Compound & Space group & Case & Theory & Remark & Isotropic ¹⁷O hyperfine coupling a [MHz] & Axial ¹⁷O hyperfine coupling b (A∥ = a + 2b) [MHz] & Quadrupole coupling eQVzz/h of ¹⁷O [MHz] & Field-gradient asymmetry η & Net spin on the atom (in its Voronoi cell) [electrons] & Net s spin on the atom (in its PAW sphere) [electrons] \\
\hline
α-quartz SiO2 & - & Na at an interstitial site, charge 0, spin 1/2, about C1 symmetry, nucleus: O with 2 Si at 1.59 to 1.69 Å, 1.69 Å from the atom with the most spin & HSE06 & this charge is never the stable one & -133 & -16.4 & -4.29 & 0.63 & 0.117 & 0.014 \\
monoclinic HfO2 & P21/c & Co on Hf's site, charge -1, spin 2, about C1 symmetry, nucleus: O with 1 Co at 1.92 Å and 2 Hf at 2.04 to 2.12 Å, 1.92 Å from the atom with the most spin & HSE06 & - & -19.4 & -4.57 & -2.57 & 0.38 & 0.188 & 0.010 \\